DFT results

At the r²SCAN+rVV10 level, K<sub>2</sub>AcPuSe<sub>4</sub> (P2/m) shows a nearest-neighbour bond length d(Pu–Se) of 2.96 Å, a nearest-neighbour bond length d(Ac–Se) of 3.09 Å and a nearest-neighbour bond length d(K–Se) of 3.28 Å.
According to DFT (r2SCAN), LaYAuSi<sub>3</sub> (Fmmm) has a shortest Si–Si bond length of 2.31 Å, a nearest-neighbour bond length d(Au–Si) of 2.41 Å, a nearest-neighbour bond length d(Y–Si) of 3.13 Å and a nearest-neighbour bond length d(La–Si) of 3.23 Å.
According to DFT (r2SCAN), ErCrB<sub>4</sub> (Pbam) has a shortest B–B bond length of 1.72 Å, a nearest-neighbour bond length d(Cr–B) of 2.26 Å and a nearest-neighbour bond length d(Er–B) of 2.60 Å.
According to r²SCAN+rVV10, Cs2TeI2Br4 (I4/mmm) has a nearest-neighbour bond length d(Te–Br) of 2.72 Å, a nearest-neighbour bond length d(Te–I) of 2.93 Å and a nearest-neighbour bond length d(Cs–Br) of 3.94 Å.
At the r²SCAN+U+rVV10 level, MnIF (P2<sub>1</sub>/c) shows a nearest-neighbour bond length d(Mn–F) of 2.13 Å and a nearest-neighbour bond length d(Mn–I) of 2.90 Å.
According to DFT (r2SCAN), V3Ni6Al (P21/m) has a shortest Ni–Ni bond length of 2.43 Å, a nearest-neighbour bond length d(Ni–Al) of 2.44 Å, a nearest-neighbour bond length d(V–Ni) of 2.44 Å and a shortest V–V bond length of 2.48 Å.
According to r²SCAN+rVV10, CsTl<sub>2</sub>OsCl<sub>8</sub> (P2/m) has a nearest-neighbour bond length d(Os–Cl) of 2.30 Å, a nearest-neighbour bond length d(Tl–Cl) of 2.90 Å and a nearest-neighbour bond length d(Cs–Cl) of 3.48 Å.
At the r²SCAN+rVV10 level, ordered Rb<sub>0.5</sub>K<sub>0.5</sub>BBr<sub>4</sub> (R-3) shows a nearest-neighbour bond length d(B–Br) of 2.01 Å, a nearest-neighbour bond length d(K–Br) of 3.31 Å and a nearest-neighbour bond length d(Rb–Br) of 3.55 Å.
According to DFT (r2SCAN), SrRhIrAs<sub>2</sub> (I-4m2) has a nearest-neighbour bond length d(Ir–As) of 2.45 Å, a nearest-neighbour bond length d(Rh–As) of 2.45 Å and a nearest-neighbour bond length d(Sr–As) of 3.31 Å.
According to r²SCAN+U, LaCrF7 (P21/c) has a nearest-neighbour bond length d(Cr–F) of 1.80 Å and a nearest-neighbour bond length d(La–F) of 2.31 Å.
At the r²SCAN+U+rVV10 level, TlBaMnCl<sub>5</sub> (C2/c) shows a nearest-neighbour bond length d(Mn–Cl) of 2.37 Å, a nearest-neighbour bond length d(Ba–Cl) of 2.95 Å and a nearest-neighbour bond length d(Tl–Cl) of 2.99 Å.
At the DFT (r2SCAN) level, CoNi<sub>15</sub>Al<sub>4</sub> (P4/mmm) shows a nearest-neighbour bond length d(Co–Ni) of 2.46 Å, a shortest Ni–Ni bond length of 2.46 Å and a nearest-neighbour bond length d(Ni–Al) of 2.48 Å.
At the r²SCAN+rVV10 level, Li3Mg5PbBi3 (R3m) shows a nearest-neighbour bond length d(Li–Bi) of 2.90 Å, a nearest-neighbour bond length d(Li–Pb) of 2.90 Å, a nearest-neighbour bond length d(Mg–Pb) of 2.91 Å and a nearest-neighbour bond length d(Mg–Bi) of 2.92 Å.
According to DFT (r2SCAN), K<sub>2</sub>ZrH<sub>6</sub> (Ama2) has a nearest-neighbour bond length d(Zr–H) of 1.94 Å, a shortest H–H bond length of 2.12 Å and a nearest-neighbour bond length d(K–H) of 2.60 Å.
According to r²SCAN+rVV10, YbCmTe3 (Cmcm) has a nearest-neighbour bond length d(Yb–Te) of 2.96 Å and a Cm–Te nearest-neighbor distance of 3.10 Å.
According to DFT (r2SCAN), TlMo<sub>3</sub>Se<sub>3</sub> (P6<sub>3</sub>/m) has a nearest-neighbour bond length d(Mo–Se) of 2.62 Å and a nearest-neighbour bond length d(Tl–Se) of 3.47 Å.
At the DFT (r2SCAN) level, YBi<sub>3</sub>V<sub>4</sub>O<sub>16</sub> (C222) shows a nearest-neighbour bond length d(V–O) of 1.71 Å, a nearest-neighbour bond length d(Y–O) of 2.32 Å and a nearest-neighbour bond length d(Bi–O) of 2.36 Å.
At the r²SCAN+rVV10 level, Rb<sub>3</sub>CaCe<sub>3</sub>Se<sub>8</sub> (R-3m) shows a nearest-neighbour bond length d(Ce–Se) of 2.88 Å, a nearest-neighbour bond length d(Ca–Se) of 2.97 Å and a nearest-neighbour bond length d(Rb–Se) of 3.42 Å.
At the r²SCAN+rVV10 level, PdIn<sub>6</sub>Bi<sub>2</sub> (P-62m) shows a nearest-neighbour bond length d(Pd–In) of 2.84 Å and a nearest-neighbour bond length d(In–Bi) of 3.13 Å.
At the r²SCAN+U level, V<sub>4</sub>O<sub>3</sub>F<sub>5</sub> (Cm) shows a nearest-neighbour bond length d(V–O) of 1.89 Å and a nearest-neighbour bond length d(V–F) of 2.03 Å.
According to r²SCAN+U, La4NiFe3O12 (P-1) has a nearest-neighbour bond length d(Fe–O) of 1.95 Å, a nearest-neighbour bond length d(Ni–O) of 2.00 Å and a nearest-neighbour bond length d(La–O) of 2.40 Å.
According to DFT (r2SCAN), Ca2FeRh2 (Immm) has a nearest-neighbour bond length d(Fe–Rh) of 2.48 Å and a nearest-neighbour bond length d(Ca–Rh) of 3.01 Å.
At the DFT (r2SCAN) level, ZnPt<sub>12</sub>O<sub>16</sub> (Fm-3) shows a nearest-neighbour bond length d(Pt–O) of 1.98 Å and a nearest-neighbour bond length d(Zn–O) of 2.27 Å.
At the r²SCAN+rVV10 level, K<sub>3</sub>Pm<sub>3</sub>NpS<sub>8</sub> (R-3m) shows a nearest-neighbour bond length d(Np–S) of 2.72 Å, a nearest-neighbour bond length d(Pm–S) of 2.82 Å and a nearest-neighbour bond length d(K–S) of 3.20 Å.